Simulation summary

formula, symmetry, case, theory, remark, result
CaMgCu(100) slab, Pbcm, 5.7 Å film, r2SCAN, -, work function φ 2.9 eV
SrBaCdPbTe4, P-1, -, r2SCAN, doubtful: the cell and its end members may not have kept one structure, "E_mix (ref. SrBa2PbTe4 and SrCd2PbTe4, both P2/m) 55.27 meV/atom"
plutonium monotelluride, Fm-3m, -, mBEEF, -, total magnetic moment per atom 3.0 μ_B/atom
Y3PdZn3Si2, P-62m, -, HSE06, -, theoretical band-gap energy 0.0 eV